Simulation summary

half-Heusler TiIrAs [F-43m]
functional: DFT-PBEsol
volume: 16.9 Å³/atom

HfO4Sn [Cmmm, orthorhombic], at 9 GPa
functional: DFT-r2SCAN
volume: 11.8 Å³/atom

InGaP2 [C2/m]
functional: DFT-r2SCAN
volume: 18.7 Å³/atom

Ag6N2O6SeS [R3]
functional: PBE0+SOC
volume: 15.2 Å³/atom